Simulation summary

Task: estimate the LAK on r²SCAN geometries result for a Zn atom (neighbours O at 1.90 and 1.93 Å; nearest metal Zn at 2.74 Å; 2.34 Å from the defect) with the most spin in its sphere at an O vacancy holding one H (charge 0; as H on metal; the missing O was bonded to 1 In and 3 Zn; nearest metals Zn at 1.8 Å, Zn at 1.9 Å, In at 2.1 Å, Zn at 2.3 Å and Zn at 3.4 Å) in amorphous InGaZnO4 of low density (4.75 g/cm³) (remark: a learned potential made the glass; this form is never the stable one in HSE06).
Answer: l = 0 component of the spin population in the atom's PAW augmentation sphere 0.083 electrons, p component of the local spin magnetization in the PAW sphere 0.066 electrons and l = 2 spin population in the atom's PAW augmentation sphere 0.012 electrons

Task: estimate the HSE06 on r²SCAN geometries result for a Ga atom (neighbours O at 1.82, 1.86, 1.90 and 1.94 Å; nearest metal Ga at 3.13 Å; 3.87 Å from the defect) at an O vacancy holding one H (charge 0; as H on metal; the missing O was bonded to 2 Ga and 2 Zn; nearest metals Ga at 1.8 Å, Ga at 2.0 Å, Zn at 2.1 Å, Zn at 2.7 Å and Zn at 2.8 Å) in amorphous Ga-Zn oxide (Ga:Zn = 2:1) (remark: a learned potential made the glass; this form is never the stable one in HSE06).
Answer: l = 0 component of the spin population in the atom's PAW augmentation sphere 0.010 electrons, p component of the local spin magnetization in the PAW sphere 0.006 electrons and l = 2 spin population in the atom's PAW augmentation sphere 0.000 electrons

Q: What does r2SCAN give for an O atom (neighbours Ga at 1.80 Å (which has 3 O), Ga at 1.91 Å (5 O), Ga at 1.95 Å (5 O); 3.27 Å from the defect) at an O vacancy holding one H (charge 0; as H on metal; the missing O was bonded to 2 Ga and 1 Zn; nearest metals Ga at 1.6 Å, Ga at 1.9 Å, Zn at 2.3 Å, Ga at 3.0 Å and Ga at 3.3 Å) in amorphous ternary oxide containing gallium and zinc in a mole ratio of 5 to 1 (remark: a learned potential made the glass; this form is never the stable one in HSE06)?
A: The l = 0 component of the spin population in the atom's PAW augmentation sphere is 0.005 electrons and the p component of the local spin magnetization in the PAW sphere is 0.049 electrons.